[a mean-field microkinetic model on r2SCAN+rVV10//rev-vdW-DF2 (worse than guessing on published processes)] thermal ALD of NbSi2 on Si-terminated NbSi2(10-12) from NbH3Cp2, then Si2H6, doses: 10 Pa for 2 s then 100 Pa for 10 s, with 5 s purges (remark: this model missed its lab check; the model has no sink for the precursor's carbon, so any that stays limits growth; saturation is unsure, as dense layers rebuild the surface; no growth of NbSi2; that may be false, as this functional puts deposition too far uphill): net Nb growth per cycle at 100 °C = 0.00 atoms/nm², net Si growth per cycle at 100 °C = 0.00 atoms/nm²